Simulation summary

Formula & Space group & Case & Functional & Remark & Result \\
\hline
BeAs$_{2}$O$_{6}$ & C2/c & - & DFT-HSE06 & - & calculated band-gap energy 5.15 eV \\
MnGe$_{16}$MoSi$_{6}$O$_{48}$ & P1 & (1-10) surface plane & DFT-r2SCAN & may be polar & surface energy γ 1.13 J m⁻² \\